Calculated properties

r²SCAN run on Cu6Ga4LaO24Rh4Y (space group P2/m), neutral Va_{Cu} defect, Cu-rich finished: defect formation enthalpy ΔHf = 3.33 eV